DFT results

Q: What does PET-OMat-S (machine-learned potential) give for Pt3Rh in Pm-3m?
A: The wavenumber of the lowest-lying optical phonon at the Brillouin zone centre (negative if imaginary) is 117.5 cm-1.

Q: What does HSE give for chalcopyrite CdSnP2 in I-42d (+6.75% shear strain between [001] and [100])?
A: The wavenumber of the lowest-lying optical phonon at the Brillouin zone centre (negative if imaginary) is 61.73 cm-1.

Task: estimate the HSE result for TaRhRuCu in F-43m, #216.
Answer: wavenumber of the lowest-lying optical phonon at the Brillouin zone centre (negative if imaginary) 152.8 cm-1

Q: What does GGA-PBEsol give for Ba2Cu3S5 in Cmmm (+1% biaxial strain in the (001) plane)?
A: The wavenumber of the lowest-lying optical phonon at the Brillouin zone centre (negative if imaginary) is 35.46 cm-1.

Task: estimate the r²SCAN result for BaSrLa2Se6 in Cm, #8.
Answer: wavenumber of the lowest-lying optical phonon at the Brillouin zone centre (negative if imaginary) 43.32 cm-1, orientationally averaged electronic relative permittivity ε_r,∞ 5.397 and long-wavelength index of refraction (isotropic average) 2.323

Task: estimate the PET-MAD-S 1.6 (machine-learned potential) result for BaPdHgIn in R3m.
Answer: wavenumber of the lowest-lying optical phonon at the Brillouin zone centre (negative if imaginary) 49.08 cm-1

Task: estimate the r²SCAN result for Ge4Sn2S4TeSe in Cm, #8 (under biaxial strain of -1.5% in the (001) plane, other dimensions fixed) (remark: doubtful: it relaxed to a cell whose proportions differ from the given one's by over 8%).
Answer: wavenumber of the lowest-lying optical phonon at the Brillouin zone centre (negative if imaginary) 45.28 cm-1

Task: estimate the r²SCAN result for OsGaAl in I4mm.
Answer: wavenumber of the lowest-lying optical phonon at the Brillouin zone centre (negative if imaginary) 179.4 cm-1, average lattice thermal conductivity at 300 K 18.74 W/(m K), in-plane (⊥ c) lattice thermal conductivity at 300 K 19.64 W/(m K), lattice thermal conductivity in the c direction at 300 K 16.95 W/(m K) and lattice thermal conductivity (κ_xx + κ_yy + κ_zz)/3 at 300 K with one isotope per element 19.29 W/(m K)

Q: What does optB88-vdW give for cubic magnesium peroxide ((001) biaxial strain, ε = -3%)?
A: The wavenumber of the lowest-lying optical phonon at the Brillouin zone centre (negative if imaginary) is 211.8 cm-1.

Q: What does rVV10 give for As4Te3 in R-3m (at 1.5 GPa)?
A: The wavenumber of the lowest-lying optical phonon at the Brillouin zone centre (negative if imaginary) is 39.40 cm-1.

Q: What does PBEsol+D4 give for CsNaPH in P3m1, #156 (1 GPa)?
A: The wavenumber of the lowest-lying optical phonon at the Brillouin zone centre (negative if imaginary) is 103.3 cm-1, the orientationally averaged electronic relative permittivity ε_r,∞ is 5.032 and the long-wavelength index of refraction (isotropic average) is 2.243.

Task: estimate the r²SCAN result for Mg2Zn2S3Te in R3m (+1.5% biaxial strain in the (0001) plane, other dimensions held).
Answer: wavenumber of the lowest-lying optical phonon at the Brillouin zone centre (negative if imaginary) 36.95 cm-1